r²SCAN + transition-state theory gives H interstitial in amorphous In-Ga-O (In:Ga = 1:2) (180-atom supercell, sample 2) (remark: a learned potential made the glass; the activation energy is too high, to judge by measurements) an activation energy of the defect's diffusivity at charge +1, 100 to 400 °C of 1.25 eV and a log10 of the pre-exponential factor of the diffusion coefficient in cm²/s, q = +1, from 100 to 400 °C of -1.6. r2SCAN meta-GGA gives the 12 non-hydroxyl O atoms (those within 4 Å of the defect) at interstitial H (charge -1; as a hydroxyl; nearest metals Ga at 2.4 Å, Zn at 2.5 Å, Zn at 2.9 Å, Zn at 2.9 Å and Ga at 3.1 Å) in amorphous InGaZnO4 (cooled at 3 K/ps) (remark: not checked against measurements; a learned potential made the glass; metals trap two of the electrons, and in HSE06 such forms are almost never as stable as charge +1; without the cell's charged background, about 0.2 eV higher per unit of positive charge) an average defect-induced change in the initial-state O 1s binding energy of the same atoms of -0.01 eV. r²SCAN with semicore states gives an O atom (bonded to 1 In and 2 Ga at 1.85 to 2.16 Å) in amorphous phase of In-Ga-Zn-O with 2:2:1 cation stoichiometry (pristine, quenched model 2) (remark: such values missed their lab check; a learned potential made the glass) an electric quadrupole coupling constant C_Q of the O-17 nucleus of 5.44 MHz. GGA-PBEsol predicts that wurtzite-type Al0.83Sc0.17N with lutetium substituted on 4.17% of the cation sites (zero stress, single Al38Sc8Lu2N48 SQS, homogeneous polarization switching via the nonpolar h-BN-like phase) (remark: the same calculation in r2SCAN+rVV10 missed its lab check; real films switch at far lower fields) has a forward-switching intrinsic E_c, from the steepest gradient of the energy–polarization path of 16.6 MV/cm and an intrinsic coercive field from the maximum slope of the switching path, backward of 16.7 MV/cm. PBE0-D3(BJ)/SMD//B3LYP-D4 gives the aqueous reaction CH3COOH + Al(OH)2(NHAl(OH)2(H2O))(H2O) → Al(OH)2(OC(O)(CH3))(H2O) + Al(OH)2(NH2)(H2O) (undissociated species, c = 1 mol/L, pure H2O as implicit solvent only) (remark: checked against only a few measurements) a Δ_rG(25 °C) of -40.1 kJ/mol. ωB97M-V/SMD//B3LYP-D4 gives the aqueous oxidation of the Si-H bond of SiH(SiH3)2-H (a cluster model of silicon) by H2O2 with F⁻ (microsolvated by 3 additional waters, 1 M etchant with its components preassociated, oxidation via a stepwise route) (remark: this method missed its lab check) a ΔG‡ component at 25 °C from the electronic energy in vacuum of 45.9 kJ/mol, a continuum solvation contribution to the Gibbs energy of activation at 25 °C of 42.1 kJ/mol, a zero-point component ΔE_ZPE of the Gibbs activation energy at 25 °C of -6.2 kJ/mol, a thermal enthalpy contribution to the Gibbs free energy of activation at 25 °C of 4.1 kJ/mol and a −TΔS contribution to ΔG‡ at 25 °C of 39.6 kJ/mol. PBEsol on r²SCAN geometries predicts that Ni substituting for Al in ruthenium aluminide (RuAl) [Pm-3m, #221] (rich conditions defined by equilibrium with the elemental solids or by vacancy formation energies falling to zero, other intermetallic or compound phases disregarded) (remark: not checked against measurements) has a defect formation energy of dissolved Ni, Ru-rich chemical potentials, bulk Ni reference of 0.60 eV and a defect formation energy of dissolved Ni, Al-rich chemical potentials, bulk Ni reference of 1.85 eV. r²SCAN+rVV10 predicts that the band of the bend of CH bonded to two C and Ru (mixed with the C-C stretch of CH bonded to two C and Ru; the 2nd highest in wavenumber of 7 such; one mode per cell) at the reacting site after the step aniline → NHPh* + H* (aniline dissociates at a bond to H) on Ru(0001) with no preadsorbed species (1.0 nm² surface cell) (remark: not checked against measurements; the product may have lower forms) has an I_IR per cell (E ⊥ surface) of 0.1 km/mol.